Computed values

Q: What does DFT-r2SCAN give for Sn$_4$NbTa in I4/mcm?
A: The plasma frequency ω$_p$ is 3.53 eV, the v$_F$,rms is 5.07 ×10⁵ m/s, the ρ$_{0λ}$ product is 21.0 ×10⁻¹⁶ Ω m², the plasma frequency along the direction where it is lowest is 3.46 eV, the ω$_p$,max is 3.57 eV and the ρλ along the most favorable axis is 20.1 ×10⁻¹⁶ Ω m².

Q: What does DFT-r2SCAN give for RhMo$_4$Nb$_5$ in P4/mmm?
A: The plasma frequency ω$_p$ is 4.87 eV, the v$_F$,rms is 5.23 ×10⁵ m/s, the ρ$_{0λ}$ product is 11.9 ×10⁻¹⁶ Ω m², the plasma frequency along the direction where it is lowest is 4.00 eV, the ω$_p$,max is 5.25 eV and the ρλ along the most favorable axis is 10.2 ×10⁻¹⁶ Ω m².

Q: What does DFT-r2SCAN give for Al$_2$Cu$_3$Zr$_3$ in P$\bar{6}$2m?
A: The plasma frequency ω$_p$ is 2.48 eV, the v$_F$,rms is 2.24 ×10⁵ m/s, the ρ$_{0λ}$ product is 19.5 ×10⁻¹⁶ Ω m², the plasma frequency along the direction where it is lowest is 1.77 eV, the ω$_p$,max is 2.76 eV and the ρλ along the most favorable axis is 16.6 ×10⁻¹⁶ Ω m².

Q: What does r2SCAN+rVV10 give for GeSe$_2$F$_5$ in C2/m?
A: The plasma frequency ω$_p$ is 1.71 eV, the v$_F$,rms is 3.97 ×10⁵ m/s, the ρ$_{0λ}$ product is 66.8 ×10⁻¹⁶ Ω m², the plasma frequency along the direction where it is lowest is 0.09 eV, the ω$_p$,max is 2.95 eV and the ρλ along the most favorable axis is 22.4 ×10⁻¹⁶ Ω m².

Task: estimate the DFT-r2SCAN result for PdYSr$_2$O$_6$ in P2$_1$/c.
Answer: plasma frequency ω$_p$ 1.13 eV, v$_F$,rms 1.12 ×10⁵ m/s, ρ$_{0λ}$ product 46.3 ×10⁻¹⁶ Ω m², plasma frequency along the direction where it is lowest 1.07 eV, ω$_p$,max 1.20 eV and ρλ along the most favorable axis 43.0 ×10⁻¹⁶ Ω m²

Task: estimate the DFT-r2SCAN result for LaZn4 in I4/mmm.
Answer: plasma frequency ω$_p$ 5.08 eV, v$_F$,rms 5.30 ×10⁵ m/s, ρ$_{0λ}$ product 11.1 ×10⁻¹⁶ Ω m², plasma frequency along the direction where it is lowest 4.59 eV, ω$_p$,max 5.31 eV and ρλ along the most favorable axis 10.1 ×10⁻¹⁶ Ω m²

Q: What does DFT-r2SCAN give for Ga$_3$Zn$_4$AgBa$_2$ in P$\bar{4}$m2?
A: The plasma frequency ω$_p$ is 4.16 eV, the v$_F$,rms is 6.21 ×10⁵ m/s, the ρ$_{0λ}$ product is 18.6 ×10⁻¹⁶ Ω m², the plasma frequency along the direction where it is lowest is 3.10 eV, the ω$_p$,max is 4.60 eV and the ρλ along the most favorable axis is 15.2 ×10⁻¹⁶ Ω m².

Task: estimate the DFT-r2SCAN result for AlNiY in Pbcm.
Answer: plasma frequency ω$_p$ 3.15 eV, v$_F$,rms 3.20 ×10⁵ m/s, ρ$_{0λ}$ product 17.4 ×10⁻¹⁶ Ω m², plasma frequency along the direction where it is lowest 2.86 eV, ω$_p$,max 3.28 eV and ρλ along the most favorable axis 15.8 ×10⁻¹⁶ Ω m²

Task: estimate the r2SCAN+rVV10 result for Ga$_2$Sr$_3$ in I4/mmm.
Answer: plasma frequency ω$_p$ 2.64 eV, v$_F$,rms 4.91 ×10⁵ m/s, ρ$_{0λ}$ product 39.2 ×10⁻¹⁶ Ω m², plasma frequency along the direction where it is lowest 2.10 eV, ω$_p$,max 2.87 eV and ρλ along the most favorable axis 32.7 ×10⁻¹⁶ Ω m²

Task: estimate the r2SCAN+rVV10 result for UMn$_2$Rb$_2$Se$_6$ in C2/m.
Answer: plasma frequency ω$_p$ 1.00 eV, v$_F$,rms 2.43 ×10⁵ m/s, ρ$_{0λ}$ product 134 ×10⁻¹⁶ Ω m², plasma frequency along the direction where it is lowest 0.10 eV, ω$_p$,max 1.62 eV and ρλ along the most favorable axis 55.2 ×10⁻¹⁶ Ω m²

Q: What does r2SCAN+rVV10 give for Ni2SbSe3 in R-3m?
A: The plasma frequency ω$_p$ is 4.07 eV, the v$_F$,rms is 5.28 ×10⁵ m/s, the ρ$_{0λ}$ product is 16.8 ×10⁻¹⁶ Ω m², the plasma frequency along the direction where it is lowest is 3.26 eV, the ω$_p$,max is 4.42 eV and the ρλ along the most favorable axis is 14.4 ×10⁻¹⁶ Ω m².

Task: estimate the DFT-r2SCAN result for Al$_4$Rh$_2$Sc$_5$ in Pbam.
Answer: plasma frequency ω$_p$ 2.74 eV, v$_F$,rms 3.38 ×10⁵ m/s, ρ$_{0λ}$ product 23.8 ×10⁻¹⁶ Ω m², plasma frequency along the direction where it is lowest 2.11 eV, ω$_p$,max 3.49 eV and ρλ along the most favorable axis 16.1 ×10⁻¹⁶ Ω m²

Task: estimate the DFT-r2SCAN result for Cr$_5$V$_3$Ti$_4$ in Amm2.
Answer: plasma frequency ω$_p$ 2.98 eV, v$_F$,rms 2.12 ×10⁵ m/s, ρ$_{0λ}$ product 13.5 ×10⁻¹⁶ Ω m², plasma frequency along the direction where it is lowest 1.31 eV, ω$_p$,max 3.57 eV and ρλ along the most favorable axis 9.82 ×10⁻¹⁶ Ω m²

Q: What does r2SCAN+rVV10 give for CaLa3Y2Se6 in C2/m?
A: The plasma frequency ω$_p$ is 3.97 eV, the v$_F$,rms is 5.76 ×10⁵ m/s, the ρ$_{0λ}$ product is 19.1 ×10⁻¹⁶ Ω m², the plasma frequency along the direction where it is lowest is 3.74 eV, the ω$_p$,max is 4.24 eV and the ρλ along the most favorable axis is 17.2 ×10⁻¹⁶ Ω m².

Task: estimate the DFT-r2SCAN result for RhFe$_3$Zr$_4$ in Pmmm.
Answer: plasma frequency ω$_p$ 4.71 eV, v$_F$,rms 4.29 ×10⁵ m/s, ρ$_{0λ}$ product 11.1 ×10⁻¹⁶ Ω m², plasma frequency along the direction where it is lowest 4.32 eV, ω$_p$,max 4.96 eV and ρλ along the most favorable axis 9.53 ×10⁻¹⁶ Ω m²

Q: What does DFT-r2SCAN give for Al$_2$Au$_2$MgSc in P$\bar{3}$m1?
A: The plasma frequency ω$_p$ is 5.49 eV, the v$_F$,rms is 7.43 ×10⁵ m/s, the ρ$_{0λ}$ product is 13.1 ×10⁻¹⁶ Ω m², the plasma frequency along the direction where it is lowest is 4.89 eV, the ω$_p$,max is 6.52 eV and the ρλ along the most favorable axis is 9.93 ×10⁻¹⁶ Ω m².

Q: What does DFT-r2SCAN give for PtCo$_3$ in I4/mmm?
A: The plasma frequency ω$_p$ is 5.93 eV, the v$_F$,rms is 4.28 ×10⁵ m/s, the ρ$_{0λ}$ product is 8.28 ×10⁻¹⁶ Ω m², the plasma frequency along the direction where it is lowest is 5.88 eV, the ω$_p$,max is 5.96 eV and the ρλ along the most favorable axis is 7.79 ×10⁻¹⁶ Ω m².

Q: What does DFT-r2SCAN give for ZnNiScY in F$\bar{4}$3m?
A: The plasma frequency ω$_p$ is 4.31 eV, the v$_F$,rms is 4.82 ×10⁵ m/s and the ρ$_{0λ}$ product is 13.2 ×10⁻¹⁶ Ω m².

Task: estimate the r2SCAN+U result for IrRh$_2$CoO$_8$ in P2/m.
Answer: plasma frequency ω$_p$ 2.19 eV, v$_F$,rms 2.12 ×10⁵ m/s, ρ$_{0λ}$ product 23.4 ×10⁻¹⁶ Ω m², plasma frequency along the direction where it is lowest 1.76 eV, ω$_p$,max 2.77 eV and ρλ along the most favorable axis 16.3 ×10⁻¹⁶ Ω m²

Task: estimate the DFT-r2SCAN result for In$_4$CuCa in Cmcm.
Answer: plasma frequency ω$_p$ 4.97 eV, v$_F$,rms 8.56 ×10⁵ m/s, ρ$_{0λ}$ product 18.5 ×10⁻¹⁶ Ω m², plasma frequency along the direction where it is lowest 4.54 eV, ω$_p$,max 5.53 eV and ρλ along the most favorable axis 16.2 ×10⁻¹⁶ Ω m²

Q: What does DFT-r2SCAN give for shandite-type In$_2$Ni$_3$Se$_2$?
A: The plasma frequency ω$_p$ is 3.13 eV, the v$_F$,rms is 3.45 ×10⁵ m/s, the ρ$_{0λ}$ product is 19.0 ×10⁻¹⁶ Ω m², the plasma frequency along the direction where it is lowest is 2.48 eV, the ω$_p$,max is 3.40 eV and the ρλ along the most favorable axis is 16.3 ×10⁻¹⁶ Ω m².

Q: What does DFT-r2SCAN give for HfCrN$_2$ in I4$_1$/amd?
A: The plasma frequency ω$_p$ is 5.60 eV, the v$_F$,rms is 6.40 ×10⁵ m/s, the ρ$_{0λ}$ product is 11.3 ×10⁻¹⁶ Ω m², the plasma frequency along the direction where it is lowest is 4.11 eV, the ω$_p$,max is 6.21 eV and the ρλ along the most favorable axis is 8.96 ×10⁻¹⁶ Ω m².

Task: estimate the DFT-r2SCAN result for Al$_3$ScGe$_3$ in R$\bar{3}$.
Answer: plasma frequency ω$_p$ 2.13 eV, v$_F$,rms 4.70 ×10⁵ m/s, ρ$_{0λ}$ product 57.2 ×10⁻¹⁶ Ω m², plasma frequency along the direction where it is lowest 1.83 eV, ω$_p$,max 2.26 eV and ρλ along the most favorable axis 49.2 ×10⁻¹⁶ Ω m²

Q: What does DFT-r2SCAN give for CuZr$_2$ in C2/m?
A: The plasma frequency ω$_p$ is 2.97 eV, the v$_F$,rms is 2.66 ×10⁵ m/s, the ρ$_{0λ}$ product is 16.0 ×10⁻¹⁶ Ω m², the plasma frequency along the direction where it is lowest is 2.31 eV, the ω$_p$,max is 3.42 eV and the ρλ along the most favorable axis is 12.0 ×10⁻¹⁶ Ω m².